Calculated properties

PET-OMAD-S (machine-learned potential) gives a neutral molybdenum vacancy (next to 8 Mo) in VMo8 (#139) (27-atom cell, Mo-rich) a formation energy of 3.2 eV. r²SCAN+SOC gives a neutral Ir vacancy (site 2 of 3) in Mo2Ir5Pt (Amm2) (32-atom cell, from the pure elements) a formation energy of 1.9 eV. PET-OMAD-S (machine-learned potential) gives a neutral selenium-on-tin antisite (site 4 of 4) in Sn4S6SeTe (#156) (36-atom cell, from the pure elements) (remark: doubtful: it includes the strain energy of another functional's geometry) a formation energy of 2.1 eV. MACE-MPA-0 (machine-learned potential) predicts that a neutral Ag-on-Au antisite (site 3 of 4) in Au9Ag2Sn (P4/mmm) (24-atom cell, from the pure elements) has a formation energy of -0.1 eV. MACE-MPA-0 (machine-learned potential) gives a neutral Mg vacancy in MgZnO2 (P63mc) (32-atom cell, from the pure elements) a formation energy of 7.0 eV. LDA predicts that a neutral Sn vacancy in Sc3SnO (Pm-3m) (35-atom cell, from the pure elements) (remark: doubtful: it includes the strain energy of another functional's geometry) has a formation energy of 3.3 eV. HSE06 predicts that a neutral tellurium-on-tin antisite in Pb2Sn2Se3Te (#47) (32-atom cell, from the pure elements) (remark: doubtful: it includes the strain energy of another functional's geometry) has a formation energy of 1.7 eV. r2SCAN predicts that a neutral Ti vacancy (15-fold site) in Ti10ZnSb5 (C2) (32-atom cell, from the pure elements) has a formation energy of 1.7 eV.